First-principles data

Within DFT-PBEsol, LaHfNO2 (Pmma) (at 2.5 GPa) is found to have a volume of 13.6 Å³/atom. Ga2B3NP4 (R3m) was studied in DFT-PBEsol, where its formation energy equals 0.03 eV/atom. FePt2Pd (Pmmm) was studied in DFT-r2SCAN, where its orbital moment of the most magnetic element equals 0.076 μB, its Poisson's ratio (Hill average) equals 0.361, its longitudinal speed of sound in a polycrystal equals 4.451 km/s, its transverse speed of sound in a polycrystal equals 2.074 km/s and its elastic Debye temperature equals 284.7 K. NbAuMg (P63/mmc) was studied in PET-MAD-S 1.6 (machine-learned potential), where its formation energy equals -0.12 eV/atom. Within r²SCAN+rVV10, NbRu3 (I4/mmm) (-3.6% uniaxial strain along [001], other dimensions held) is found to have a density of states within about 0.2 eV of the Fermi level of 0.990 states/eV per atom, a mean Fermi velocity of 4.752 10⁵ m/s, an energy relative to the unstrained cell of 27.14 meV/atom and a uniaxial stress, positive in tension of -16.38 GPa. Within PET-OMat-S (machine-learned potential), Al5WCo4 (P4/mmm) is found to have a formation energy of -0.46 eV/atom. Within DFT-r2SCAN, Y4Ir3Au (P4/mmm) (at 1.5 GPa) is found to have a change in volume of -1.183 %. Within mBEEF, UFeGa (P-62m) (remark: doubtful) is found to have a density of states within about 0.2 eV of the Fermi level of 1.546 states/eV per atom, a spin polarisation near the Fermi level of 55.87 % and a largest spin moment on one atom of 2.036 μB.